DFT results

orthorhombic Br₂Cl₆CsGe₂Rb₃ in #38; N12-SX (remark: doubtful: it includes the strain energy of another functional's geometry); alloy formation enthalpy from the I4mm parent compounds Cs₂GeCl₃Br and Rb₂GeCl₃Br: -0.992 meV per atom
orthorhombic Br₂Cl₆Cs₃Ge₂Rb in #38; GAM (remark: doubtful: the cell and its end members may not have kept one structure); alloy formation enthalpy from the I4mm parent compounds Cs₂GeCl₃Br and Rb₂GeCl₃Br: -1.277 meV per atom